Calculated properties

As dangling bond (backed by two Ga and one As) with added OH near the interface of Al2O3 on As-terminated GaAs(001), 1.2 Å into the GaAs from interface 2, the lower As-terminated (001) face of GaAs against Al2O3 by HSE06 hybrid DFT (remark: one site in one model; shallow levels aren't counted; a lower structure may be missing; the passivant also bonds to other atoms; the passivant doesn't stay bonded at the defect; the defect moves or rebonds away from this site; its depth differs with its charge) -> stable charge with the Fermi level at the VBM of GaAs 0.00 e, stable charge with the Fermi level at the CBM of GaAs -2 e